rhombohedral Sr2CuO2I [R-3m], -1.6% equibiaxial strain in (0001) by hybrid DFT (HSE06) => strain normal to the (0001) plane 1.106 %
orthorhombic niobium cobalt germanide Nb3Co4Ge4 [Immm] by BEEF-vdW => volume 14.1 Å³/atom